Simulation summary

Task: estimate the RPBE//r2SCAN+rVV10 result for the reaction (O)2GaEt* + H2O → (O)2Ga(OH)* + C2H6 (co-reactant's ligand exchange; following O-H* + GaEt3 → O-GaEt2* + C2H6 and then O-H* + O-GaEt2* → (O)2GaEt* + C2H6; the grafted Ga is bonded to two O and two OH of the surface) on hydroxyl-covered β-Ga2O3(010) surface bearing 5.8 terminal and 5.8 bridging OH groups nm⁻² (surface cell area 1.37 nm²) (remark: not checked against measurements).
Answer: adsorption energy before reaction, E(adsorbed) − E(separated) -0.38 eV, overall reaction energy, from separated reactants to separated products -0.39 eV, ΔE_rxn from the separated reactants to the separated products, at the most favourable site found -0.90 eV, reaction energy from separated reactants to adsorbed products, before desorption -0.12 eV and desorption energy of the gaseous product -0.27 eV

Q: What does r2SCAN-D4//ωB97X-D3(BJ) give for the gas-phase dissociative ionization e⁻ + MoCl2(OH) → MoCl2 + OH⁺ + 2 e⁻ (remark: not checked against measurements)?
A: The thermodynamic threshold energy at 0 K is 17.26 eV.